DFT results

| Compound | Space group | Case | Functional | Remark | Result |
|---|---|---|---|---|---|
| MgMo5S8 | F-43m | on the lattice of MgMo5Se8 | PBEsol | - | Poisson's ratio from the Hill-averaged bulk and shear moduli 0.249; aggregate compressional wave velocity V$_{P}$ 4.989 km/s; aggregate shear-wave velocity V$_{S}$ 2.885 km/s; θ$_{D}$^el 345.1 K |
| In$_{3}$Ga$_{5}$Se$_{5}$S$_{3}$ | P3m1 | biaxial ε$_{∥}$ = +1.5%, (0001) plane | PET-OMat-S+D3(BJ) (machine-learned potential) | - | E(ε) − E(0) 3.520 meV per atom; average in-plane stress (tensile positive) 1.467 GPa |
| HfFeRhIn | P4/nmm | - | SOGGA | doubtful: it includes the strain energy of another functional's geometry | E − E(F$\bar{4}$3m ordering) -26.28 meV per atom |
| CuPd4Se | C2/m | - | r2SCAN | - | calculated bandgap energy 0.00 eV |